Calculated properties

F/Si(100) at a coverage of 13.5 atoms/nm² (starting from the clean p(2×2) buckled-dimer surface), one impact of a neutral 50 eV Ar atom, incident along the normal, on a line that passes 1.99 Å from F 0.9 Å above the top and 1.23 Å from F 0.2 Å below the top, slab at 0 K by RPBE on r2SCAN geometries (remark: not checked against measurements; a longer run might end differently; one trajectory, not a mean) -> net energy change after the Ar impact: relaxed slab with the Ar plus whatever left it at rest, minus pristine slab plus free Ar 4.78 eV
clean (-111) surface of monoclinic HfO2, one impact of a neutral 50 eV Kr atom, incident along the normal, on a line that passes 0.80 Å from O 1.2 Å below the top and 1.59 Å from Hf 1.2 Å below the top, slab at 0 K by RPBE on r2SCAN geometries (remark: not checked against measurements; one trajectory, not a mean) -> net energy change of the relaxed slab plus any departed species at rest, relative to the pristine slab and the free projectile 5.48 eV